- NiCl₂F₂ (P4/mbm): r2SCAN+U+rVV10 enthalpy of formation -1.08 eV atom⁻¹
- K3Ce2HoS6 (C2/m): r2SCAN+rVV10 enthalpy of formation -2.16 eV atom⁻¹
- Fe2RhPt (I4/mmm): r²SCAN enthalpy of formation -0.28 eV atom⁻¹
- Sc2ZnAl3 (P63/mmc): r²SCAN enthalpy of formation -0.49 eV atom⁻¹
- Ba₆AmO₈ (Fm3̄m): r²SCAN enthalpy of formation -2.84 eV atom⁻¹
- RbNaNpCl₅ (C2/c): r2SCAN+U enthalpy of formation -2.26 eV atom⁻¹
- NaTlBa₂Br₆ (R3): r2SCAN+rVV10 enthalpy of formation -1.98 eV atom⁻¹
- C8H3B2Br4MnO3 (P-1): r2SCAN+rVV10 enthalpy of formation -0.40 eV atom⁻¹